Crystal, System, Theory, Remark, Thermochemical threshold energy at 0 K [eV]
the gas-phase dissociative electron attachment e⁻ + SiCl3(OMe) → SiCl3 + OCH3⁻, -, ωB97M-V//ωB97X-D3(BJ), not checked against measurements, 3.57
gas-phase dissociative ionization e⁻ + WOCl4(SMe2) → WOCl4⁺ + Me2S + 2 e⁻, -, PBE0-D3(BJ)//ωB97X-D3(BJ), not checked against measurements, 10.99
electron-induced loss of a singly charged fluorine cation from gas-phase (CF3)2CO leaving neutral CF3C(O)CF2 and 2 free electrons, parent molecule: hexafluoroacetone, CCSD(T)//ωB97X-D3(BJ), -, 22.17
the gas-phase ion-pair formation e⁻ + Pd(PF3) → Pd⁺ + PF3⁻ + e⁻, -, r²SCAN-D4//ωB97X-D3(BJ), not checked against measurements, 10.94
electron-induced loss of a singly charged fluorine cation from gas-phase VOF2 leaving neutral VOF and 2 free electrons, -, PBE0-D3(BJ)//ωB97X-D3(BJ), not checked against measurements, 22.88
the gas-phase dissociative electron attachment e⁻ + PtOF → PtF⁻ + O, -, r²SCAN-D4//ωB97X-D3(BJ), not checked against measurements; a ground state's spin is unsure, 2.40
gas-phase dissociative electron attachment e⁻ + InMe2(Me-amd) → InMe2 + Me-amd⁻, "Me-amd: N,N'-dimethylacetamidinato", B2GP-PLYP-D3(BJ)//ωB97X-D3(BJ), not checked against measurements, 2.01
gas-phase dissociative electron attachment e⁻ + GeMe3(OtBu) → GeMe2(OtBu) + CH3⁻, -, ωB97M-V//ωB97X-D3(BJ), not checked against measurements, 3.33
electron-induced loss of a singly charged hydrogen cation from gas-phase WHF4 leaving neutral WF4 and 2 free electrons, -, ωB97M-V//ωB97X-D3(BJ), not checked against measurements, 15.73
gas-phase dissociative electron attachment e⁻ + Te(SiMe3)Cl → TeCl + SiMe3⁻, -, PBE0-D3(BJ)//ωB97X-D3(BJ), not checked against measurements, 2.12
gas-phase dissociative electron attachment e⁻ + W(O)Me2 → WMe2 + O⁻, -, r²SCAN-D4//ωB97X-D3(BJ), not checked against measurements; a ground state's spin is unsure, 6.24
the gas-phase dissociative electron attachment e⁻ + CuF(vtms) → Cu(vtms) + F⁻, vtms: vinyltrimethylsilane, B2GP-PLYP-D3(BJ)//ωB97X-D3(BJ), not checked against measurements, 2.51
gas-phase dissociative ionization e⁻ + MoO2Cl2(OMe2) → MoOCl2(OMe2)⁺ + O + 2 e⁻, -, r²SCAN-D4//ωB97X-D3(BJ), not checked against measurements, 13.22
gas-phase dissociative attachment (e + B(SH)3 → SH + B(SH)2⁻), -, r²SCAN-D4//ωB97X-D3(BJ), not checked against measurements, 3.12
electron-induced loss of a singly charged bromine cation from gas-phase AlBr3 leaving neutral AlBr2 and 2 free electrons, -, r²SCAN-D4//ωB97X-D3(BJ), not checked against measurements, 15.94
the gas-phase dissociative electron attachment e⁻ + Ru(acac)2 → Ru(acac)⁻ + acac, acac: acetylacetonato, r²SCAN-D4//ωB97X-D3(BJ), not checked against measurements, 3.94